- PdSe2 (Pa-3): rVV10 Poisson's ratio (Voigt–Reuss–Hill average) 0.404, polycrystalline longitudinal sound velocity 3.902 km s⁻¹, transverse elastic wave velocity in the polycrystal 1.568 km s⁻¹, θD from the mean sound velocity 191.0 K